Computed values

Compound & Symmetry & Case & Theory & Remark & ¹⁷O isotropic hyperfine coupling constant [MHz] & Electron–nuclear dipolar coupling constant T for ¹⁷O (A∥ = A_iso + 2T) [MHz] \\
\hline
hafnia & Pca21, orthorhombic & oxygen vacancy defect paired with a zirconium-on-hafnium substitution, charge +1, spin 1/2, on the O site with 3 Hf at a mean 2.10 Å, about C1 symmetry, nucleus: O with 3 Hf at 2.13 to 2.27 Å and 1 Zr at 2.16 Å, 2.16 Å from the atom with the most spin & r²SCAN on HSE06 geometries & the electron may be partly the host's own; in a test radical the isotropic part was over 25% off the all-electron value & -14.7 & -2.27 \\